With SevenNet-0 (machine-learned potential), we obtain for Zr3CrN4 [R-3m] an energy of formation of -1.32 eV/atom. Calculations on Ta2MoSi2C5 [P3m1] (P3m1 order with 0% unlike pairs) with rMS-RPBEl (remark: doubtful: it includes the strain energy of another functional's geometry) yield an energy of formation of 0.10 eV/atom. With vdW-DF3-opt2, we obtain for Li2TcF6 [P-3m1] (remark: doubtful: it includes the strain energy of another functional's geometry) an energy of formation of -2.40 eV/atom. Calculations on BaAgSn6 [P4/mmm] with r²SCAN yield an energy of formation of -0.14 eV/atom. With PBEsol, we obtain for Hf3ZrO8 [Cmmm] an energy of formation of -3.49 eV/atom. Calculations on TaSn2SSe5 [P3m1] with rev-vdW-DF2 yield an energy of formation of -0.48 eV/atom. With HSE06, we obtain for PtAgRu6 [P2/m] an energy of formation of 0.23 eV/atom. With PBEsol, we obtain for AcFeO6Br [P312] (remark: doubtful) an energy of formation of -1.38 eV/atom.